Simulation summary

cubic Mo (Im-3m), in tension along [221], other stresses relaxed by PBEsol => σ_true (tension, ε = 1%) 2.88 GPa, σ_true (tension, ε = 2.5%) 6.86 GPa, σ_true (tension, ε = 5%) 12.7 GPa, σ_true (tension, ε = 7.5%) 17.5 GPa, σ_true (tension, ε = 10%) 21.7 GPa, σ_true (tension, ε = 12.5%) 24.7 GPa
cubic Ta (Im-3m), in uniaxial strain normal to (100), lateral lattice held by r2SCAN (remark: past the first instability in r2SCAN) => σ_true (tension, ε = 39%) 34.4 GPa, σ_true (tension, ε = 42%) 34.9 GPa, σ_true (tension, ε = 45%) 35.4 GPa, σ_true (tension, ε = 48%) 35.7 GPa, σ_true (tension, ε = 51%) 35.8 GPa, σ_true (tension, ε = 54%) 35.7 GPa